DFT results

[GGA-PBEsol] NiAs (nickel arsenide) in F-43m: electronic DOS in a window of about ±0.2 eV centered on the Fermi energy = 0.832 states/eV per atom
[GGA-PBEsol] Nb3Al in R-3m, on the lattice of AlMo3: electronic DOS in a window of about ±0.2 eV centered on the Fermi energy = 0.739 states/eV per atom, Fermi velocity averaged over the Fermi surface = 4.895 10⁵ m/s
[revTPSS] Sn2AgLi in P-3m1, at 2 GPa: electronic DOS in a window of about ±0.2 eV centered on the Fermi energy = 0.373 states/eV per atom, Fermi velocity averaged over the Fermi surface = 10.02 10⁵ m/s
[GGA-PBEsol] 1T-tantalum disulfide, -0.5% uniaxial strain along [1-100]: electronic DOS in a window of about ±0.2 eV centered on the Fermi energy = 0.463 states/eV per atom, Fermi velocity averaged over the Fermi surface = 5.634 10⁵ m/s
[GGA-PBEsol] PtSe, ultrathin sheet: electronic DOS in a window of about ±0.2 eV centered on the Fermi energy = 0.598 states/eV per atom
[GGA-PBE] TaMnB2 in Amm2: electronic DOS in a window of about ±0.2 eV centered on the Fermi energy = 0.456 states/eV per atom, Fermi velocity averaged over the Fermi surface = 3.166 10⁵ m/s, spin polarization around the Fermi energy = 32.83 %, largest atomic spin magnetic moment = 2.068 μ_B
[GGA-PBEsol] CoRu3GeSi3 in Pm, on the lattice of CoPt3GeSi3: electronic DOS in a window of about ±0.2 eV centered on the Fermi energy = 0.900 states/eV per atom
[PW91] GaAuO2 in P63/mmc, on the lattice of AgGaO2 (remark: doubtful): electronic DOS in a window of about ±0.2 eV centered on the Fermi energy = 0.054 states/eV per atom
[optB86b-vdW] Ga3N2As in P3m1: electronic DOS in a window of about ±0.2 eV centered on the Fermi energy = 0.112 states/eV per atom
[AM05] Sn8AuPd in C222, +1% biaxial strain in the (001) plane (remark: doubtful: the k-mesh, or the interpolation on it, may be too coarse): electronic DOS in a window of about ±0.2 eV centered on the Fermi energy = 0.403 states/eV per atom
[GGA-PBE] GaAu2Ag in F-43m: electronic DOS in a window of about ±0.2 eV centered on the Fermi energy = 0.354 states/eV per atom, Fermi velocity averaged over the Fermi surface = 9.235 10⁵ m/s
[r2SCAN meta-GGA] Sn2Au3Ag3 in P-6m2, on the lattice of Ag3Cu3Sn2: electronic DOS in a window of about ±0.2 eV centered on the Fermi energy = 0.221 states/eV per atom
[revPBE] MnFeCoNi5 in Pmm2: electronic DOS in a window of about ±0.2 eV centered on the Fermi energy = 0.739 states/eV per atom, spin polarization around the Fermi energy = -14.28 %, largest atomic spin magnetic moment = 3.123 μ_B
[GGA-PBE] Bi4AlCdSr2 in I-4m2, -4.5% biaxial strain in the (001) plane, other dimensions held: electronic DOS in a window of about ±0.2 eV centered on the Fermi energy = 0.286 states/eV per atom, energy difference ΔE with respect to the unstrained lattice = 45.63 meV/atom, mean in-plane stress (negative in compression) = -5.524 GPa
[GGA-PBEsol] V2Ti3N5 in R-3m, +1% uniaxial strain along [0001] (remark: doubtful): electronic DOS in a window of about ±0.2 eV centered on the Fermi energy = 0.499 states/eV per atom, energy difference ΔE with respect to the unstrained lattice = 1.139 meV/atom
[r2SCAN meta-GGA] ZnCoBa2S4 in P4/mmm: electronic DOS in a window of about ±0.2 eV centered on the Fermi energy = 0.314 states/eV per atom, spin polarization around the Fermi energy = -66.90 %